When rock-salt PbSe (Pnma starting geometry) is calculated with revPBE (remark: doubtful: it includes the strain energy of another functional's geometry), the energy difference ΔE vs. the rock salt (B1) structure is 2.48 meV per atom.